DFT results

## tetragonal AlB₂Ir₅Mg₂ [P4/mbm, no. 127], r²SCAN geometry
r²SCAN + spin-orbit coupling + Boltzmann transport with a constant mean free path results
remark: the same calculation in r2SCAN missed its lab check; a component's sign depends on the scattering that is assumed; so anisotropic that a polycrystal's value can lie far from the mean
weak-field ordinary Hall coefficient at 295 K with the magnetic field along the a axis: 2.56 ×10⁻¹⁰ m³/C
normal Hall coefficient at 295 K in a weak magnetic field parallel to c (negative for n-type conduction): 2.98 ×10⁻¹⁰ m³/C
ordinary ⟨R_H⟩ (295 K, B → 0, orientation average): 2.70 ×10⁻¹⁰ m³/C

## single Au adatom on bare α-quartz SiO2(0001), closed by siloxane bridges
DFT-PBEsol results
remark: the same calculation in r2SCAN+rVV10 missed its lab check on barriers
surface migration energy by the hopping mechanism, easiest direction: 0.009 eV
activation energy for surface diffusion by hopping, second-lowest-barrier direction: 0.015 eV

## diamond cubic Si, Al-vacancy complex (V_Si–Al_Si), charge -1, spin 1, about D3d symmetry, nucleus: Si with 4 Si at 2.35 to 2.36 Å, 3.96 Å from the atom with the most spin, mean of 12 alike
r²SCAN on HSE06 geometries results
remark: the ground state is unsure
Voronoi atomic spin population ρ: 0.021 electrons

## interstitial H₂ molecule in a-GaZnO with Ga:Zn = 1:2, averaged over sites lining the voids
r²SCAN + transition-state theory results
remark: a learned potential made the glass; not checked against measurements
log10 of the per-second rate of H₂ relocation over the lowest barrier, 0 charge state, 100 °C: 0.1
log10 of the per-second rate of H₂ relocation over the lowest barrier, 0 charge state, 250 °C: 3.5
log10 of the per-second rate of H₂ relocation over the lowest barrier, 0 charge state, 400 °C: 5.4

## amorphous In-Zn mixed oxide with a molar In-to-Zn ratio of 1:3, O atom (bonded to 1 In and 4 Zn at 2.00 to 2.34 Å), quenched sample no. 2, free of defects
HSE06 on r²SCAN geometries results
remark: such values missed their lab check; a learned potential made the glass
¹⁷O quadrupolar coupling constant C_Q: 2.41 MHz

## V_O near the Al₂O₃/Al₀.₂₅Ga₀.₇₅N(0001) interface, 0.8 Å from interface 1 into the amorphous Al₂O₃ layer, Ga-polar Al₀.₂₅Ga₀.₇₅N(0001) in contact with a-Al₂O₃, site with 2 Al, 1 Ga nearest neighbours
HISS results
remark: one site in one model; a nearby site is lower; a lower state of another sort isn't counted; a lower structure may be missing; the same calculation in HSE06 missed its lab check
defect effective U parameter centered on charge state +1: -0.07 eV

## gas-phase dissociation SnMe3(CF3)⁺ → SnMe2(CF3) + CH3⁺
ωB97M-V//ωB97X-D3(BJ) results
remark: not checked against measurements
dissociation energy at 0 K: 3.68 eV

## gas-phase reaction AlI3 + H2O → AlI2(OH) + HI
transition-state theory on CCSD(T)//PBE0-D3(BJ) results
remark: not checked against measurements; the saddle lies below the separated products; the reactants first form a complex; the barrier from the reactants' complex may be much higher
log10 of the effective first-order rate constant in s⁻¹ for 100 Pa of coreactant at 200 °C: 3.7
log10 of the effective first-order rate constant in s⁻¹ for 100 Pa of coreactant at 300 °C: 3.6
log10 of the effective first-order rate constant in s⁻¹ for 100 Pa of coreactant at 400 °C: 3.7